Simulation summary

With r2SCAN+D3(BJ), we obtain for MoVS2Te2 (space group No. 160) a formation energy of -0.66 eV/atom.
With PBEsol, we obtain for Rb2MgBr2Cl2 (space group I4/mmm) a formation energy of -1.92 eV/atom.
Calculations on HgPb3Te4 (space group No. 123) with SCAN yield a formation energy of -0.27 eV/atom.
Calculations on W4Hf5 (space group No. 164) with r2SCAN (remark: doubtful: it includes the strain energy of another functional's geometry) yield a formation energy of 0.14 eV/atom.